First-principles data

Formula, Space group, Case, Theory, Remark, Work function φ [eV]
Mg2Ru2Sn, -, "(100)-oriented film, approximately 10 Å thick, indexed in the ordered unit cell, with Zn on the outermost Mg sites", DFT (r2SCAN), "doubtful: the cells may be in different spin or electronic states, so their differences needn't come from the stated change", 4.34
ZrIrPdAl, F-43m, "(110) surface plane, 4.5-Å-thick slab", HLE17, -, 4.17
BaIrRhP2, I-4m2, "(100) surface plane, 7.8-Å-thick slab", DFT (r2SCAN), "doubtful: the cells may differ in a second way, such as a distortion that only some of them made, so their differences needn't come from the stated change", 3.84
SrTl, -, "(110)-oriented film, ≈8-Å-thick layer", MS1, -, 3.20
Hf6AuAs2, P-62m, "(10-10) surface plane, 19.3-Å-thick slab", hybrid DFT (HSE06), -, 3.99
Sc4SnBiN2, P-6m2, "(11-20) surface, 8.3 Å film", HSE12s, -, 3.49
LaPd4Sn2, P42/mnm, "(100) surface, 4.0 Å film", DFT (PBEsol), -, 4.38
VTa2NbC4, R3m, "(11-20) surface plane, 4.6-Å-thick slab", HISS, -, 4.09
OsO2Cl2, -, "Os_Cl (q = 0) center in a sheet, cell size N_atoms = 20", HSE12s+SOC, doubtful, 7.06
YGe, Pnma, "(100) surface plane, 11.8-Å-thick slab", optB86b-vdW, -, 2.80
Sc4Au3Ge, R-3m, "(10-10) surface plane, 6.8-Å-thick slab", DFT (LDA), -, 3.32
Mg2PtPd3, Cmmm, "(100) surface plane, 4.0-Å-thick slab", DFT (PBEsol), -, 4.55
TiSnSe4, C2/m, "sheet, 2 layers", DFT (LDA), doubtful, 6.04
Fe8Al2Si, C2/m, "(001) surface plane, 15.8-Å-thick slab", N12, -, 4.00
Y2PdGa, Fm-3m, "(110) surface plane, 9.9-Å-thick slab", DFT (r2SCAN), -, 3.39
AgSn, I4/m, "(110) surface plane, 7.5-Å-thick slab", DFT (r2SCAN), -, 4.27